First-principles data

With SevenNet-0 (machine-learned potential), we obtain for rhombohedral SnGe3 (No. 160) (biaxial ε∥ = +1%, (0001) plane) a cell volume per atom of 27.2 Å³ per atom.

Calculations on C11b Zr2Cu with revTPSS yield an electronic density of states near the Fermi level (within about 0.2 eV) of 0.590 states/eV per atom and a Fermi velocity averaged over the Fermi surface of 4.123 10⁵ m/s.

Calculations on orthorhombic Cd2MgO3 (No. 36) with PBEsol yield a calculated band-gap energy of 0.79 eV.

Calculations on an isolated sheet of BiSbSe3 with r2SCAN (remark: doubtful) yield an ionisation energy of 5.97 eV.

Calculations on CaF2-type CoSi2 ([001], [110] shear strain component = +1.5%) with LDA (remark: without LO-TO splitting) yield a top zone-centre optical mode of 352 cm-1.

Calculations on orthorhombic TiZrHf2O8 (No. 21) with r2SCAN yield a cell volume per atom of 13.4 Å³ per atom.

Calculations on FePtMnNi (Pmmm) with PBE yield a calculated band-gap energy of 0.00 eV.

With PBEsol, we obtain for rhombohedral Ga3AlO6 (No. 146) (biaxial ε∥ = -1.6%, (10-10) plane) (remark: doubtful) an orientationally averaged effective hole mass (harmonic average) of 1.500 m_e.

With HSE03, we obtain for orthorhombic TiBaTe2H2 (No. 25) a calculated band-gap energy of 0.53 eV.

With HSE06@PBE, we obtain for a sheet of Ge2TeSe a calculated Eg (direct) of 1.210 eV.

Calculations on tetragonal Au8Sb3As (No. 99) (at the lattice parameters of Cu8Sb3As) with PBEsol yield an electronic density of states near the Fermi level (within about 0.4 eV) of 0.281 states/eV per atom.

Calculations on rhombohedral ZnCdSi2O6 (No. 146) with MACE-MPA-0 (machine-learned potential) (remark: without LO-TO splitting) yield a top zone-centre optical mode of 749 cm-1.

With LDA, we obtain for rhombohedral GaB4N5 (No. 160) a calculated Eg (direct) of 3.014 eV.

With PBE, we obtain for trigonal ZnMg2O3 (No. 164) (-2.4% axial strain in the [0001] direction) a cell length a of 3.044 Å, a length of lattice vector c of 7.217 Å, a mass density of 4.645 g/cm^3, an average nearest-neighbor distance ⟨dNN⟩ of 2.119 Å, a d_min(Zn–first shell) of 2.155 Å and a maximum first-shell Zn–neighbour separation r_max of 2.155 Å.

With HSE06@PBE, we obtain for orthorhombic ZrHfO4 (No. 59) a calculated Eg (direct) of 6.220 eV.

Calculations on cubic NbWSrKO6 (No. 216) with r2SCAN yield a ΔEf of -2.77 eV atom⁻¹.